| crystal | space group | method | remark | computed band gap by G0W0 [eV] | experiment |
|---|---|---|---|---|---|
| BaSrAl2Ge2N6 | Pmc21 | G0W0 from r²SCAN | - | 3.63 | - |
| lanthanum neodymium bismuth oxide (LaNd$_{6}$BiO$_{12}$) | R-3, no. 148 | G0W0 from r²SCAN | 4f levels left out | 4.56 | - |
| RbGa$_{2}$Al$_{5}$O$_{2}$N$_{6}$ | Cmc2$_{1}$, no. 36 | G0W0 from r²SCAN | - | 4.76 | - |
| rock-salt BaTe | Fm-3m, no. 225 | G0W0 from r²SCAN | - | 3.02 | - |
| magnesium indium fluoride (MgInF$_{3}$) | Pm-3m, no. 221 | G0W0 from r²SCAN | - | 5.17 | - |
| cubic BAs | F-43m | G0W0 from r²SCAN | - | 2.06 | band gap = 1.81 eV (cubic) |
| cesium barium strontium oxide (Cs$_{2}$Ba$_{2}$SrO$_{4}$) | R3m, no. 160 | G0W0 from r²SCAN | - | 3.00 | - |
| sodium aluminum hydride (Na$_{3}$Al$_{2}$H$_{9}$) | P6$_{3}$/m, no. 176 | G0W0 from r²SCAN | - | 5.56 | - |
| MgGaIO$_{6}$ | P4$_{2}$nm, no. 102 | G0W0 from r²SCAN | - | 3.64 | - |
| La$_{2}$Ta$_{2}$O$_{7}$Cl$_{2}$ | C2/m, no. 12 | G0W0 from r²SCAN | - | 4.96 | - |
| rubidium yttrium bismuth oxide (Rb$_{4}$Y$_{3}$BiO$_{8}$) | P6$_{3}$/mmc, no. 194 | G0W0 from r²SCAN | - | 4.52 | - |
| Cs$_{3}$Li$_{2}$SiSe$_{2}$ | P-42m, no. 111 | G0W0 from r²SCAN | - | 2.63 | - |